DFT results

Q: What does r2SCAN give for ZrN on top of CdS(0001)?
A: The interfacial energy per unit area (γ_int) is 0.51 J/m^2.

Q: What does r2SCAN give for CaSi2 on top of Cd2SeTe(001)?
A: The interfacial energy per unit area (γ_int) is -1.17 J/m^2.